- cinnabar (HgS): LAK calculated LAK meta-GGA bandgap Eg 2.02 eV; vs experiment: band gap = 2.1 eV (cinnabar (alpha), direct)
- zinc blende AlP (F-43m): LAK calculated LAK meta-GGA bandgap Eg 2.39 eV; vs experiment: band gap = 2.43 eV (zinc blende, 298 K)